First-principles data

We ran r2SCAN meta-GGA on a freestanding sheet of Cr2Te2P (remark: not the ground state) and found that its average nearest-neighbour interatomic distance is 2.573 Å, its out-of-plane distance between the outermost atoms is 5.983 Å, its length of lattice vector a is 3.663 Å and its average Cr-site bond length (6 nearest neighbors) is 2.595 Å.
We ran DFT (PBE) on PdNiGeSi (space group Pmn21) (+4.5% biaxial strain in the (001) plane, other dimensions held) and found that its average nearest-neighbour interatomic distance is 2.443 Å, its shortest Pd–neighbor distance in the first coordination shell is 2.390 Å and its longest center-to-vertex distance in the Pd coordination polyhedron is 3.105 Å.
We ran DFT-LDA on ReMoO6 (space group P4/mmm) ((001)-plane biaxial strain: +2%, cell clamped out of plane) and found that its average nearest-neighbour interatomic distance is 1.875 Å.
When wurtzite AlN (space group P63mc) (on the lattice of GaN) is calculated with DFT (PBE), the average nearest-neighbour interatomic distance is 1.965 Å and the average Al-site bond length (4 nearest neighbors) is 1.971 Å.
When ZrVSi2 (space group Pmmm) (in the NbVSi2 lattice) is calculated with DFT (PBE), the average nearest-neighbour interatomic distance is 2.555 Å and the average Zr-site bond length (12 nearest neighbors) is 2.768 Å.
We ran DFT (PBE) on cubic BaZrO3 (space group Pm-3m) (+0.75% shear strain between [001] and [110]) and found that its average nearest-neighbour interatomic distance is 2.286 Å, its shortest Zr–neighbor distance in the first coordination shell is 2.112 Å and its longest center-to-vertex distance in the Zr coordination polyhedron is 2.112 Å.
When NaGaTe2 (space group I-42d) (on the lattice of AgGaTe2) is calculated with DFT (PBEsol), the average nearest-neighbour interatomic distance is 2.625 Å and the average Na-site bond length (4 nearest neighbors) is 2.830 Å.
When Ca6MgTl (space group R-3m) ((0001)-plane biaxial strain: +3%, cell clamped out of plane) is calculated with r2SCAN meta-GGA, the average nearest-neighbour interatomic distance is 3.511 Å, the shortest Tl–neighbor distance in the first coordination shell is 3.391 Å and the longest center-to-vertex distance in the Tl coordination polyhedron is 3.626 Å.
When BaS2 (space group C2/c) (+2.25% shear strain between [100] and [010]) is calculated with DFT (PBE), the average nearest-neighbour interatomic distance is 2.478 Å, the shortest Ba–neighbor distance in the first coordination shell is 3.167 Å and the longest center-to-vertex distance in the Ba coordination polyhedron is 3.284 Å.
We ran r2SCAN meta-GGA on TaNbO5 (space group P2/m) ((100)-plane biaxial strain: +1%, cell clamped out of plane) and found that its average nearest-neighbour interatomic distance is 1.962 Å, its shortest O–neighbor distance in the first coordination shell is 1.923 Å and its longest center-to-vertex distance in the O coordination polyhedron is 2.098 Å.
We ran DFT (PBEsol) on Cs6OCl4 (space group R-3c) (in the Cs6OBr4 lattice) and found that its average nearest-neighbour interatomic distance is 3.101 Å and its average first-shell bond length around the Cl site is 3.685 Å.
When Ag2In2SSe3 (space group C2) (-2.25% uniaxial strain along [100], other dimensions held) is calculated with DFT-LDA, the average nearest-neighbour interatomic distance is 2.482 Å, the shortest S–neighbor distance in the first coordination shell is 2.419 Å and the longest center-to-vertex distance in the S coordination polyhedron is 2.467 Å.
We ran DFT (PBE) on Y3Sc3GaN7 (space group R3m) (in the Y3Sc3InN7 lattice) and found that its average nearest-neighbour interatomic distance is 2.335 Å and its average Ga-site bond length (6 nearest neighbors) is 2.275 Å.
We ran DFT (PBEsol) on Ca2AgPb (space group Amm2) (in the Ca2AgSn lattice) and found that its average nearest-neighbour interatomic distance is 3.100 Å and its average Pb-site bond length (9 nearest neighbors) is 3.169 Å.
We ran r2SCAN meta-GGA on In6P2As3Sb (space group P3m1) ((0001)-plane biaxial strain: +3%, cell clamped out of plane) and found that its average nearest-neighbour interatomic distance is 2.831 Å, its shortest Sb–neighbor distance in the first coordination shell is 3.145 Å and its longest center-to-vertex distance in the Sb coordination polyhedron is 3.199 Å.
When WC-type niobium mononitride (space group P-6m2) (strained +0.75% in shear between [0001] and [1-100]) is calculated with DFT (PBEsol), the average nearest-neighbour interatomic distance is 2.204 Å, the shortest Nb–neighbor distance in the first coordination shell is 2.204 Å and the longest center-to-vertex distance in the Nb coordination polyhedron is 2.220 Å.